We ran GFN1-xTB (tight binding) on AuCu5I6 (space group P3m1) (+1% biaxial strain parallel to (11-20)) and found that its volume is 30.9 Å³ per atom.
We ran DFT-PBEsol on ScHfMo2Ga2 (space group Amm2) (uniaxial strain ∥ [010]: +3%) and found that its volume is 17.4 Å³ per atom.